DFT results

HISS predicts that an O vacancy with added N near the interface of SiO2 on Si0.75Ge0.25(001) strained to Si (z = 0.3 Å into Si0.75Ge0.25, with z = 0 at interface 1) (remark: one site in one model; a metastable level in HSE06; the same calculation in HSE06 missed its lab check) has a thermodynamic charge transition level ε(0/-1) referenced to the Si0.75Ge0.25 valence band maximum of 0.28 eV.